Calculations on an In atom (with a share of the trapped electrons; neighbours O at 2.22, 2.25, 2.29 and 2.44 Å; nearest metal Ga at 2.60 Å; 2.46 Å from the defect) at an O vacancy holding one H (charge -1; as H on metal; the missing O was bonded to 4 In; nearest metals In at 2.2 Å, In at 2.3 Å, In at 2.5 Å, In at 2.6 Å and Ga at 3.5 Å) in a-InGaZnO (In:Ga:Zn = 3:1:1) with DFT-r2SCAN (remark: not checked against measurements; a learned potential made the glass; it may ionize in a larger cell; metals trap two of the electrons, and in HSE06 such forms are almost never as stable as charge +1; without the cell's charged background, about 0.2 eV higher per unit of positive charge; with the core hole its sign may differ) yield an initial-state In 1s core-level shift (CLS) from the mean In binding energy in the defect-free film of 0.41 eV and an In 1s binding energy shift in the initial-state approximation, relative to the same atom without the defect of -0.04 eV.
With DFT-r2SCAN, we obtain for an In atom (bonded to 6 O and 1 H; to 6 O without the defect; 2.25 Å from the defect) at an O vacancy with one H 2.3 Å away (charge +1; as H on metal; the missing O was bonded to 1 In, 1 Ga and 2 Zn; the metals nearest to the vacant site are Ga at 2.0 Å, Zn at 2.2 Å, Zn at 2.4 Å, In at 3.0 Å and Ga at 3.1 Å) in amorphous InGaZnO4 (remark: not checked against measurements; a learned potential made the glass; without the cell's charged background, about 0.2 eV higher per unit of positive charge; with the core hole its sign may differ) an initial-state In 1s core-level shift (CLS) from the mean In binding energy in the defect-free film of 0.23 eV and an In 1s binding energy shift in the initial-state approximation, relative to the same atom without the defect of 0.20 eV.
Calculations on an In atom (bonded to 6 O; 3.83 Å from the defect) at an O vacancy with one H 2.8 Å away (charge -1; as H on metal; the missing O was bonded to 2 In and 2 Ga; the metals nearest to the vacant site are In at 1.8 Å, Ga at 1.9 Å, In at 2.2 Å, Ga at 2.5 Å and Ga at 3.6 Å) in a-InGaO (In:Ga = 2:1) with DFT-r2SCAN (remark: not checked against measurements; a learned potential made the glass; metals trap two of the electrons, and in HSE06 such forms are almost never as stable as charge +1; includes a lasting rearrangement of the glass; without the cell's charged background, about 0.2 eV higher per unit of positive charge; with the core hole its sign may differ) yield an initial-state In 1s core-level shift (CLS) from the mean In binding energy in the defect-free film of -0.25 eV and an In 1s binding energy shift in the initial-state approximation, relative to the same atom without the defect of -0.04 eV.
With DFT-r2SCAN, we obtain for an In atom (bonded to 5 O; 2.65 Å from the defect) at interstitial H (charge -1; as a hydroxyl; nearest metals Zn at 2.6 Å, In at 2.6 Å, In at 2.7 Å, In at 2.8 Å and In at 2.8 Å) in a-InZnO (In:Zn = 5:1) (remark: not checked against measurements; a learned potential made the glass; it may ionize in a larger cell; metals trap two of the electrons, and in HSE06 such forms are almost never as stable as charge +1; includes a lasting rearrangement of the glass; without the cell's charged background, about 0.2 eV higher per unit of positive charge; with the core hole its sign may differ) an initial-state In 1s core-level shift (CLS) from the mean In binding energy in the defect-free film of 0.17 eV and an In 1s binding energy shift in the initial-state approximation, relative to the same atom without the defect of 0.31 eV.
With DFT-r2SCAN, we obtain for an In atom (bonded to 5 O; 3.61 Å from the defect) at an O vacancy (charge 0; the missing O was bonded to 2 In and 1 Ga; nearest metals In at 1.6 Å, Ga at 1.7 Å, In at 2.4 Å, Zn at 3.3 Å and In at 3.6 Å) in a-InGaZnO (In:Ga:Zn = 5:1:6) (remark: not checked against measurements; a learned potential made the glass; it may ionize in a larger cell; with the core hole its sign may differ) an initial-state In 1s core-level shift (CLS) from the mean In binding energy in the defect-free film of 0.28 eV and an In 1s binding energy shift in the initial-state approximation, relative to the same atom without the defect of 0.20 eV.
Calculations on an In atom (bonded to 5 O; 3.82 Å from the defect) at an O vacancy holding one H (charge +1; as H on metal; the missing O was bonded to 4 Zn; nearest metals Zn at 1.9 Å, Zn at 2.0 Å, Zn at 2.0 Å, Zn at 3.0 Å and Zn at 3.5 Å) in a-InZnO (In:Zn = 1:3) with DFT-r2SCAN (remark: not checked against measurements; a learned potential made the glass; without the cell's charged background, about 0.2 eV higher per unit of positive charge; with the core hole its sign may differ) yield an initial-state In 1s core-level shift (CLS) from the mean In binding energy in the defect-free film of -0.17 eV and an In 1s binding energy shift in the initial-state approximation, relative to the same atom without the defect of -0.04 eV.
Calculations on an In atom (bonded to 5 O; 3.40 Å from the defect) at an O vacancy (charge +2; the missing O was bonded to 2 In and 1 Ga; nearest metals In at 2.3 Å, In at 2.4 Å, Ga at 3.3 Å, In at 3.4 Å and In at 3.6 Å) in a-InGaO (In:Ga = 1:1) with DFT-r2SCAN (remark: not checked against measurements; a learned potential made the glass; without the cell's charged background, about 0.2 eV higher per unit of positive charge; with the core hole its sign may differ) yield an initial-state In 1s core-level shift (CLS) from the mean In binding energy in the defect-free film of 0.09 eV and an In 1s binding energy shift in the initial-state approximation, relative to the same atom without the defect of 0.12 eV.
With DFT-r2SCAN, we obtain for an In atom (bonded to 4 O; to 5 O without the defect; 3.29 Å from the defect) at an O vacancy with one H 2.1 Å away (charge -1; as H on metal; the missing O was bonded to 3 In; the metals nearest to the vacant site are In at 1.8 Å, In at 2.1 Å, In at 2.5 Å, In at 3.7 Å and In at 3.7 Å) in amorphous In-Ga-Zn oxide (In:Ga:Zn = 3:1:2) (remark: not checked against measurements; a learned potential made the glass; the structure isn't a minimum in HSE06; it may ionize in a larger cell; metals trap two of the electrons, and in HSE06 such forms are almost never as stable as charge +1; without the cell's charged background, about 0.2 eV higher per unit of positive charge; with the core hole its sign may differ) an initial-state In 1s core-level shift (CLS) from the mean In binding energy in the defect-free film of 0.17 eV and an In 1s binding energy shift in the initial-state approximation, relative to the same atom without the defect of 0.25 eV.
Calculations on an In atom (bonded to 6 O; 3.30 Å from the defect) at interstitial H (charge -1; as H on metal; nearest metals Zn at 1.8 Å, In at 1.9 Å, In at 2.9 Å, In at 3.3 Å and In at 3.4 Å) in a-InGaZnO (In:Ga:Zn = 10:1:1) with DFT-r2SCAN (remark: not checked against measurements; a learned potential made the glass; the structure isn't a minimum in HSE06; usually not the lowest form at this charge; without the cell's charged background, about 0.2 eV higher per unit of positive charge; with the core hole its sign may differ) yield an initial-state In 1s core-level shift (CLS) from the mean In binding energy in the defect-free film of 0.05 eV and an In 1s binding energy shift in the initial-state approximation, relative to the same atom without the defect of 0.03 eV.
With DFT-r2SCAN, we obtain for an In atom (bonded to 5 O; 3.71 Å from the defect) at an O vacancy holding one H (charge -1; as H on metal; the missing O was bonded to 2 In and 2 Zn; nearest metals Zn at 2.1 Å, Zn at 2.2 Å, In at 2.5 Å, In at 2.5 Å and In at 3.2 Å) in a-InZnO (In:Zn = 2:1) (remark: not checked against measurements; a learned potential made the glass; the structure isn't a minimum in HSE06; it may ionize in a larger cell; metals trap two of the electrons, and in HSE06 such forms are almost never as stable as charge +1; includes a lasting rearrangement of the glass; without the cell's charged background, about 0.2 eV higher per unit of positive charge; with the core hole its sign may differ) an initial-state In 1s core-level shift (CLS) from the mean In binding energy in the defect-free film of 0.09 eV and an In 1s binding energy shift in the initial-state approximation, relative to the same atom without the defect of -0.01 eV.
Calculations on an In atom (with a share of the trapped electrons; neighbours O at 2.15, 2.25 and 2.48 Å; nearest metal Zn at 2.71 Å; 2.31 Å from the defect) at an O vacancy holding one H (charge -1; as H on metal; the missing O was bonded to 2 In and 2 Zn; nearest metals Zn at 1.8 Å, Zn at 2.0 Å, In at 2.3 Å, In at 2.7 Å and Zn at 3.4 Å) in a-InZnO (In:Zn = 1:5) with DFT-r2SCAN (remark: not checked against measurements; a learned potential made the glass; it may ionize in a larger cell; metals trap two of the electrons, and in HSE06 such forms are almost never as stable as charge +1; without the cell's charged background, about 0.2 eV higher per unit of positive charge; with the core hole its sign may differ) yield an initial-state In 1s core-level shift (CLS) from the mean In binding energy in the defect-free film of 0.10 eV and an In 1s binding energy shift in the initial-state approximation, relative to the same atom without the defect of -0.28 eV.
With DFT-r2SCAN, we obtain for an In atom (bonded to 5 O and 1 H; to 6 O without the defect; 2.07 Å from the defect) at an O vacancy holding one H (charge +1; as H on metal; the missing O was bonded to 4 In; nearest metals In at 2.0 Å, In at 2.2 Å, In at 2.4 Å, In at 2.6 Å and In at 3.3 Å) in amorphous In-Ga oxide (In:Ga = 3:1) (remark: not checked against measurements; a learned potential made the glass; without the cell's charged background, about 0.2 eV higher per unit of positive charge; with the core hole its sign may differ) an initial-state In 1s core-level shift (CLS) from the mean In binding energy in the defect-free film of 0.76 eV and an In 1s binding energy shift in the initial-state approximation, relative to the same atom without the defect of 0.30 eV.
With DFT-r2SCAN, we obtain for an In atom (bonded to 6 O; 2.61 Å from the defect) at interstitial H (charge +1; as a hydroxyl; nearest metals Ga at 2.3 Å, In at 2.6 Å, In at 2.6 Å, Ga at 2.7 Å and Ga at 2.7 Å) in a-InGaO (In:Ga = 1:2) (remark: not checked against measurements; a learned potential made the glass; without the cell's charged background, about 0.2 eV higher per unit of positive charge; with the core hole its sign may differ) an initial-state In 1s core-level shift (CLS) from the mean In binding energy in the defect-free film of 0.19 eV and an In 1s binding energy shift in the initial-state approximation, relative to the same atom without the defect of 0.22 eV.
Calculations on an In atom (with a share of the trapped electrons; neighbours O at 2.17, 2.18, 2.23, 2.25 and 2.27 Å; nearest metal Ga at 2.70 Å; 4.92 Å from the defect) at an O vacancy holding one H (charge -1; as H on metal; the missing O was bonded to 1 In and 2 Ga; nearest metals Ga at 1.8 Å, In at 2.4 Å, Ga at 2.8 Å, In at 3.4 Å and Ga at 3.5 Å) in a-InGaZnO (In:Ga:Zn = 3:2:1) with DFT-r2SCAN (remark: not checked against measurements; a learned potential made the glass; it may ionize in a larger cell; metals trap two of the electrons, and in HSE06 such forms are almost never as stable as charge +1; without the cell's charged background, about 0.2 eV higher per unit of positive charge; with the core hole its sign may differ) yield an initial-state In 1s core-level shift (CLS) from the mean In binding energy in the defect-free film of -0.34 eV and an In 1s binding energy shift in the initial-state approximation, relative to the same atom without the defect of -0.10 eV.
Calculations on an In atom (bonded to 5 O; 3.44 Å from the defect) at interstitial H (charge +1; as a hydroxyl; nearest metals Zn at 2.3 Å, Ga at 2.5 Å, In at 2.6 Å, In at 3.4 Å and In at 3.4 Å) in a-InGaZnO (In:Ga:Zn = 4:1:1) with DFT-r2SCAN (remark: not checked against measurements; a learned potential made the glass; includes a lasting rearrangement of the glass; without the cell's charged background, about 0.2 eV higher per unit of positive charge; with the core hole its sign may differ) yield an initial-state In 1s core-level shift (CLS) from the mean In binding energy in the defect-free film of 0.21 eV and an In 1s binding energy shift in the initial-state approximation, relative to the same atom without the defect of 0.18 eV.
Calculations on an In atom (bonded to 5 O; to 6 O without the defect; 2.19 Å from the defect) at an O vacancy (charge +2; the missing O was bonded to 3 In and 1 Zn; nearest metals In at 2.2 Å, Zn at 2.2 Å, In at 2.5 Å, In at 2.5 Å and Zn at 3.2 Å) in a-InZnO (In:Zn = 1:2) with DFT-r2SCAN (remark: not checked against measurements; a learned potential made the glass; includes a lasting rearrangement of the glass; without the cell's charged background, about 0.2 eV higher per unit of positive charge; with the core hole its sign may differ) yield an initial-state In 1s core-level shift (CLS) from the mean In binding energy in the defect-free film of 0.36 eV and an In 1s binding energy shift in the initial-state approximation, relative to the same atom without the defect of 0.50 eV.